Compound	Space group	System	Method	Remark	Result
A15 AuNb3	-	Nb-site Lu (Lu_Nb), 1 in 24	HSE	-	density of states within about 0.4 eV of the Fermi energy 0.896 states/eV per atom
Ge2RhYZn	I-4m2, #119	-	AM05	-	density of states within about 0.2 eV of the Fermi energy 0.394 states/eV per atom
LaAuS2	Pbcm	P substituting for S (5-fold site), 1 in 16	r2SCAN0	-	calculated occupied-unoccupied gap 1.464 eV; total spin magnetic moment of the cell 1 μB; highest spin magnetic moment among all atomic sites 0.301 μB
Co5Mn6Pt	Immm, #71	-	HSE	-	density of states within about 0.4 eV of the Fermi energy 0.570 states/eV per atom; spin polarization near E_F -56.20 %; highest spin magnetic moment among all atomic sites 3.724 μB
In3PdTi2Zr10	Pmm2, #25	close pair	HSE	doubtful: it includes the strain energy of another functional's geometry	E_int of the pair (< 0 for attraction) -0.077 eV
Al4Nb2Y	I4/mmm, #139	Nb-site Ta (Ta_Nb), 1 in 8	r²SCAN	-	ΔE_sub 0.2 eV
CGeSiSn	Pmc2_1, #26	Si-site Ga (Ga_Si), 1 in 8	GGA-PBEsol	-	ΔE_sub 0.5 eV
AgSe2Y	P-42_1m, #113	(001) surface, 8.6 Å film	HSE	-	average nearest-neighbor distance 2.721 angstrom; vertical distance between the film's topmost and bottommost nuclei 6.812 angstrom; minimum nearest-neighbour distance 2.698 angstrom